Calculated properties

With LAK on r2SCAN geometries, we obtain for an O atom (bonded to 2 In and 1 Ga; 3.16 Å from the defect) at an O vacancy (charge +2; the missing O was bonded to 3 In and 1 Ga; nearest metals In at 2.0 Å, Ga at 2.2 Å, In at 2.4 Å, In at 2.8 Å and Zn at 3.5 Å) in a-InGaZnO₄ at a low density of 4.75 g/cm³ (remark: such values missed their lab check; a learned potential made the glass) an oxygen-17 quadrupolar coupling C_Q of 4.03 MHz.